DFT results

We ran GFN1-xTB (tight binding) on hexagonal close-packed Ru (remark: without LO-TO splitting) and found that its highest optical phonon frequency at Γ is 200 cm-1.